3C-silicon carbide, Ni replacing Si (NiSi), 3C polytype, charge 0, spin 1, about Cs symmetry, nucleus: Ni with 4 C at 1.95 to 1.96 Å, part of the defect and with the most spin / PBEsol on HSE06 geometries (remark: transition-metal guests' couplings missed their lab check; the orbital term is left out, and may be large) / b(⁶¹Ni) (A∥ = a$_{iso}$ + 2b): 20.1 MHz